{"formula": "NaInRuH₆", "sg": "P312", "xc": "PBEsol", "conduction-band effective mass [m0]": 0.65}